Compound	Space group	Theory	Remark	Result
Rb₆PdGe₄Cl₂₄	C2/m, No. 12	r2SCAN+rVV10	-	energy above the convex hull of competing phases 26 meV/atom
ScTi₂B₆	P6/mmm, No. 191	DFT-r2SCAN	-	energy above the convex hull of competing phases 15 meV/atom; cohesive energy Ec 6.63 eV per atom; Fermi-level density of states 0.20 per eV per atom
Cs₅NiO₂(O₂)₂	P1̄, No. 2	r2SCAN+U	-	energy above the convex hull of competing phases 19 meV/atom
Pb₂ZrO₆	Cmmm, No. 65	DFT-HSE06	with spin-orbit coupling	energy above the convex hull of competing phases 31 meV/atom